Simulation summary

zinc-blende beryllium telluride
functional: EOM-CCSD
average transition energy of the F-center absorption band at the EOM-CCSD level: 2.16 eV
photon energy hν of the lowest F-centre band component (EOM-CCSD): 2.157 eV
F-center band splitting (EOM-CCSD): 0.00 eV

B3 beryllium sulfide
functional: EOM-CCSD
average transition energy of the F-center absorption band at the EOM-CCSD level: 3.33 eV
photon energy hν of the lowest F-centre band component (EOM-CCSD): 3.33 eV
F-center band splitting (EOM-CCSD): 0.00 eV

Ca5 S4 Se1 (No. 139)
functional: EOM-CCSD
average transition energy of the F-center absorption band at the EOM-CCSD level: 3.27 eV
photon energy hν of the lowest F-centre band component (EOM-CCSD): 3.15 eV
F-center band splitting (EOM-CCSD): 0.19 eV